Calculated properties

When the (201) surface of Bi<sub>2</sub>OCl<sub>2</sub>F<sub>2</sub> (space group C2/m, #12) is calculated with r2SCAN+rVV10 (remark: perhaps lowered by a distortion), the E<sub>surf</sub> is 0.20 J/m2.
We ran hybrid DFT (HSE06) on PdO<sub>2</sub> (space group P4<sub>2</sub>/mnm, #136) and found that its theoretical energy band gap is 0.49 eV.
We ran DFT-PBE on Gd<sub>2</sub>CSe (space group P6<sub>3</sub>mc, #186) and found that its max. atomic moment is 6.89 Bohr magnetons, its magnetisation μ<sub>0M</sub> is 0.00 T and its min(E<sub>non</sub>-FM) − E<sub>FM</sub> is -2 meV per magnetic atom.
When MnCr2Se4 (space group Fd-3m) is calculated with hybrid DFT (HSE06), the formation energy is -0.96 eV/atom.
We ran DFT (r2SCAN) on CoO(OH) (space group Pmn2<sub>1</sub>, #31) and found that its K<sub>0</sub> is 229 GPa.
We ran DFT (r2SCAN) on tetragonal CsReO<sub>4</sub> (space group I4<sub>1</sub>/amd, #141) and found that its total magnetic moment per atom is 0.00 μB/atom.
When Fr<sub>5</sub>Pb<sub>2</sub>F<sub>9</sub> (space group I4/mmm, #139) is calculated with hybrid DFT (HSE06), the theoretical smallest direct gap is 4.19 eV.
We ran DD-RSH-CAM with spin-orbit coupling on Li<sub>2</sub>LuScO<sub>4</sub> (space group P2/c, #13) and found that its theoretical smallest vertical gap relative to the band gap E<sub>g</sub>, both from DD-RSH-CAM is 0.00 eV.